{"formula": "indium aluminum antimonide In3AlSb4", "sg": "#42", "xc": "DFT (r2SCAN)", "lattice constant a [Å]": 9.136, "lattice constant b [Å]": 9.141, "lattice constant c [Å]": 12.89, "density [g/cm³]": 5.295, "mean distance to the nearest neighbour [Å]": 2.742, "mean distance from Al to its 4 nearest neighbours [Å]": 2.687}
{"formula": "La1 N1 Rh2 Si2", "sg": "#139", "xc": "DFT (r2SCAN)", "lattice constant a [Å]": 4.029, "lattice constant c [Å]": 11.72, "density [g/cm³]": 7.242, "mean distance to the nearest neighbour [Å]": 2.121, "shortest distance between two atoms [Å]": 1.728}